Compound & System & Functional & Remark & Result \\
\hline
N on O's site near the interface of amorphous Al2O3 on amorphous InGaZn4O7 & 0.8 Å into the amorphous Al2O3 from interface 1, at a site bonded to 2 Al + 1 Zn & HISS & one site in one model; the glass itself may hold the carrier; the same calculation in HSE06 missed its lab check & trap energy E$_{T}$ − E$_{V}$ for the +1/0 transition, with respect to the a-InGaZn$_{4}$O$_{7}$ valence band 0.70 eV \\
substitutional indium (In_Hf) near the interface in an amorphous HfO$_{2}$-on-InGaZn$_{4}$O$_{7}$ stack, both layers amorphous & d = 2.6 Å from interface 1 into a-HfO$_{2}$, local coordination 7 × O & TASK & one site in one model; includes a wider rearrangement of the stack; involves a charge at which the stack's own anions bond to each other; the same calculation in HSE06 missed its lab check & trap energy E$_{T}$ − E$_{V}$ for the +1/-1 transition, with respect to the a-InGaZn$_{4}$O$_{7}$ valence band 0.49 eV \\